- an isolated pair of neutral V and Y atoms, lowest electronic state found, relative to the separate atoms: scalar-relativistic CCSD(T) (remark: not checked against measurements) interatomic potential at 0.35 Å 4216.0 eV, interatomic potential at 0.4 Å 2896.4 eV, interatomic potential at 0.45 Å 2067.7 eV, interatomic potential at 0.5 Å 1522.1 eV, interatomic potential at 0.6 Å 870.0 eV, interatomic potential at 0.7 Å 519.1 eV
- isolated neutral Br–Pt diatomic system, lowest electronic state found, relative to the separated-atom limit: scalar-relativistic MP2 (remark: not checked against measurements; lacks spin-orbit coupling, which matters here) interatomic potential at 1.1 Å 135.7 eV, interatomic potential at 1.2 Å 83.60 eV, interatomic potential at 1.3 Å 51.15 eV, interatomic potential at 1.4 Å 30.63 eV, interatomic potential at 1.5 Å 17.54 eV, interatomic potential at 1.6 Å 9.191 eV
- isolated neutral Sr–Y diatomic system, lowest electronic state found, relative to the separated-atom limit: scalar-relativistic Hartree-Fock (remark: not checked against measurements) interatomic potential at 2.2 Å 4.436 eV, interatomic potential at 2.4 Å 2.540 eV, interatomic potential at 2.6 Å 1.379 eV, interatomic potential at 2.8 Å 0.618 eV, interatomic potential at 3 Å 0.145 eV
- pair of neutral Cs atoms in vacuum, lowest electronic state found, relative to the separated-atom limit: scalar-relativistic r²SCAN (remark: not checked against measurements) interatomic potential at 2.4 Å 5.115 eV, interatomic potential at 2.6 Å 2.908 eV, interatomic potential at 2.8 Å 1.695 eV, interatomic potential at 3 Å 1.014 eV, interatomic potential at 3.25 Å 0.529 eV, interatomic potential at 3.5 Å 0.233 eV